DFT results

Formula & Symmetry & Case & Theory & Remark & Result \\
\hline
PdAl & P213 & Zn substituting for Al, 1 in 16 & r²SCAN & - & average DOS within approximately ±0.4 eV of the Fermi level 0.290 states/eV per atom \\
CaRh2Ge2 & I4/mmm, No. 139 & - & HISS & - & average DOS within approximately ±0.4 eV of the Fermi level 0.228 states/eV per atom \\
ruthenium dioxide (RuO2) & Pa-3, No. 205 & - & AM05 & - & average DOS within approximately ±0.4 eV of the Fermi level 0.541 states/eV per atom \\
Au4Ag3CdIn & Cm, No. 8 & - & OFR2 & - & average DOS within approximately ±0.4 eV of the Fermi level 0.298 states/eV per atom \\
BaScIrO6 & P312, No. 149 & - & r²SCAN & - & average DOS within approximately ±0.4 eV of the Fermi level 0.385 states/eV per atom; spin polarization near EF 91.52 %; largest single-site spin moment (m_max) 0.908 Bohr magnetons \\
Mg3Sc4Rh & P4/mmm & - & r²SCAN & - & average DOS within approximately ±0.4 eV of the Fermi level 0.772 states/eV per atom; spin polarization near EF 11.31 %; largest single-site spin moment (m_max) 0.315 Bohr magnetons \\
Ba2Pt3AgSn4 & P-4m2, No. 115 & neutral Pt monovacancy (5-fold site), calculated in a cell of 30 atoms & HISS & - & average DOS within approximately ±0.4 eV of the Fermi level 0.411 states/eV per atom \\
Ba3Mg4Zn4 & I-42m, No. 121 & neutral Mg on the Zn site, calculated in a cell of 33 atoms & HSE12s & - & average DOS within approximately ±0.4 eV of the Fermi level 0.713 states/eV per atom \\
Y3Rh2AgIn3 & P31m, No. 157 & neutral Rh on the Y site, calculated in a cell of 27 atoms & r²SCAN & - & average DOS within approximately ±0.4 eV of the Fermi level 0.544 states/eV per atom \\
KBaTa2O6 & I4/mmm & - & EV93 & - & average DOS within approximately ±0.4 eV of the Fermi level 0.179 states/eV per atom \\
η2-AlCu & C2/m, No. 12 & Ga at the Cu position (site 2 of 3), 10% Ga-doped & r²SCAN+SOC & - & average DOS within approximately ±0.4 eV of the Fermi level 0.215 states/eV per atom \\
TaW2N3 & P3m1, No. 156 & - & HISS & - & average DOS within approximately ±0.4 eV of the Fermi level 0.461 states/eV per atom \\
Ni3CuAl4 & Pmmm & Au substituting for Cu, 1 in 4 & HSE12 & - & average DOS within approximately ±0.4 eV of the Fermi level 0.223 states/eV per atom \\
tetragonal ZnV2O4 & - & Sn at the vanadium position, 1 of 8 replaced & HSE & doubtful: the run may have ended in a false, metastable or unconverged electronic or spin state & average DOS within approximately ±0.4 eV of the Fermi level 0.058 states/eV per atom; spin polarization near EF 99.75 %; largest single-site spin moment (m_max) 1.797 Bohr magnetons \\
CaHfCu4Al2 & P-6m2, No. 187 & - & r²SCAN & - & average DOS within approximately ±0.4 eV of the Fermi level 0.409 states/eV per atom \\
Hf3IrAu2Al3 & P31m & - & GGA-PBEsol & - & average DOS within approximately ±0.4 eV of the Fermi level 0.528 states/eV per atom \\